Computed values

- ZrAs2 (zirconium diarsenide) (P4/nmm, no. 129): anisotropic Eliashberg theory in r2SCAN superconducting temperature by anisotropic Eliashberg theory in r2SCAN 1.6 K
- LiMgGa (P-62m), wavelength: 250, thickness: 10: DFT (PBE) chroma C* 2, share of sunlight that a flat surface absorbs 28 %, share of daylight that a film 10 nm thick passes 12 %, width of the hyperbolic range of photon energy 0.00 eV